The initial uptake of bis(ethylbenzene)molybdenum after the inhibitor acetic acid (100 Pa; a full layer wherever it stays) on bare Mo(110) versus amorphous Si3N4 with 4.3 NH2 and 4.3 NH per nm² (precursor at 10 Pa) was studied in transition-state theory on optB88-vdW//r2SCAN+rVV10 (no better than guessing on published processes) (remark: r2SCAN+rVV10 missed its lab check on sticking probabilities; first steps on ideal surfaces, not a film's selectivity; one patch of a glass that a learned potential made; the limits are for a further step that takes 1 s or no time; the slab has a lower form; this approach missed its lab check on selectivity; uptake on Si3N4 is rough), where its lower limit of log10 of the uptake rate on Mo(110) over that on Si3N4 (150 °C) equals 2.5 and its upper limit of log10 of the uptake rate on Mo(110) over that on Si3N4 (150 °C) equals 21.9.